DFT results

amorphous InGaZnO₄ cooled from the melt at 270 K/ps, O atom (bonded to 2 In and 2 Zn; 3.63 Å from the defect) at an O vacancy (charge 0; the missing O was bonded to 2 In, 1 Ga and 1 Zn; nearest metals Ga at 1.5 Å, Zn at 2.2 Å, In at 2.3 Å, In at 2.8 Å and Ga at 3.3 Å)
functional: LAK on r2SCAN geometries
remark: such values missed their lab check; a learned potential made the glass
¹⁷O QCC (C_Q): -3.00 MHz